First-principles data

Calculations on double perovskite WZnBa2O6 with r2SCAN yield a band edge's slope at 300 K (conduction edge at a fixed lattice) of -0.26 meV/K, a band edge's zero point shift (conduction edge at a fixed lattice) of -237 meV and a band edge's shift at 300 K (conduction edge at a fixed lattice) of -276 meV.
With r2SCAN, we obtain for VTiN2 (space group P4/mmm, No. 123) a percent change of axes for 1 percent of volume (a) of 0.34 and a percent change of axes for 1 percent of volume (c) of 0.32.